Simulation summary

| Crystal | Symmetry | System | Method | Remark | Result |
|---|---|---|---|---|---|
| Ba1 F6 Os1(112̄0) surface | R3̄ | slab: large | the study of adsorption in HSE06+D4 (starting from r²SCAN's structures) | - | adsorption energy of hydrogen from HSE06 with the D4 dispersion correction 0.16 eV |
| Al1 F4 Rb1 | P4/mbm | - | r²SCAN+rVV10 | - | mass density 3.89 g/cm^3; energy relative to competing phases -28 meV per atom; crystal binding energy relative to isolated atoms 5.05 eV atom⁻¹ |
| Al1 O3 Rh1 | R3̄ | - | DFT-r2SCAN | - | mass density 6.14 g/cm^3; energy relative to competing phases 103 meV per atom; crystal binding energy relative to isolated atoms 5.53 eV atom⁻¹ |
| Be1 Ge1 N4 Si1 Zn1 | Pmc2₁ | - | HSEsol | - | calculated band gap Eg 4.4 eV |
| Ba25 O32 Ra7 | Pm3̄m | - | DFT-HSE06 | - | calculated band gap Eg 3.1 eV |
| C2 Hf3 P2 | P3̄m1 | - | DFT-r2SCAN | - | cell volume per atom 15 Å^3/atom |
| Al1 Mg2 Na1 Te4(101) surface | I4̄2m | against: water | band alignment in G0W0 (on r²SCAN's bands) | about 0.3 eV more on a face of like energy | G0W0 ionization potential 6.82 eV; electron affinity from one-shot GW 2.95 eV; G0W0 driving force for oxygen evolution at pH 7 1.57 eV |
| TaNbS | P4/nmm | - | vdW-DF3-opt2 | - | ΔEf -0.7 eV atom⁻¹ |
| As1 Ga4 P2 Sb1 | Pc | - | r²SCAN+rVV10 | - | ΔEf -0.4 eV atom⁻¹ |
| CsRbW3Tc3Sb3Se3 | P21/m | - | DFT-HSE06 | - | calculated Eg (direct) 0.42 eV |
| Ca10 Fe1 Mo9 O40 | I4̄ | - | r²SCAN+U | - | mass density 4.20 g/cm^3; energy relative to competing phases 26 meV per atom |
| Bi2 Se9 Sr9 Y2 | C2/m | - | DFT-r2SCAN | - | mass density 5.08 g/cm^3; energy relative to competing phases 55 meV per atom; crystal binding energy relative to isolated atoms 4.44 eV atom⁻¹ |
| Zr5Ga4Si | Cmcm | - | DFT-r2SCAN | - | mass density 6.71 g/cm^3; energy relative to competing phases 14 meV per atom; crystal binding energy relative to isolated atoms 5.22 eV atom⁻¹; DOS(EF) 0.54 per eV per atom |
| Mg1 Nb1 O3 | P3̄c1 | - | DFT-r2SCAN | - | bulk modulus K 183 GPa |
| Mn1 Re1 Se16 W6 | Amm2 | - | r²SCAN+rVV10 | - | bulk modulus K 49 GPa |
| Ag3 Cd1 Ga2 Te6 | Pm | - | OFR2 | - | calculated band gap Eg 0.0 eV |
| B1 O4 W1 | I4₁/amd | - | r²SCAN+U | - | modulus of elasticity in shear 129 GPa; modulus of elasticity 334 GPa |
| Cu1 P15 | P1̄ | - | DD-r²SCANH with spin-orbit coupling | - | calculated band gap Eg 2.2 eV |
| Ir2 Na1 Si2 | I4/mmm | - | DFT-r2SCAN | - | mass density 9.48 g/cm^3; energy relative to competing phases -46 meV per atom; crystal binding energy relative to isolated atoms 5.60 eV atom⁻¹; DOS(EF) 0.45 per eV per atom |
| ZnSc₂Se₄ spinel(311) surface | - | - | DFT-r2SCAN | - | surface formation energy 0.6 J/m² |
| Cr4 La7 O24 Ru4 Sr1 | P1 | - | DFT-r2SCAN | the magnetic order is undecided | magnetization M 0.1 μB per atom |
| Eu1 Os2 P2 | I4/mmm | - | DFT-r2SCAN | - | mass density 11.24 g/cm^3; energy relative to competing phases 7 meV per atom; crystal binding energy relative to isolated atoms 5.81 eV atom⁻¹; DOS(EF) 0.50 per eV per atom |
| C6 Co21 Si2 | Fm3̄m | - | DFT-PBEsol | - | maximum local magnetic moment 1.62 Bohr magnetons; magnetization 0.72 T; magnitude of the spin polarization at the Fermi level 14 %; energetic preference for ferromagnetism over the lowest-lying alternative ordering 26 meV per magnetic atom |
| Zr4TaN5 | I4/mmm | - | DFT-r2SCAN | - | modulus of elasticity in shear 153 GPa; modulus of elasticity 388 GPa |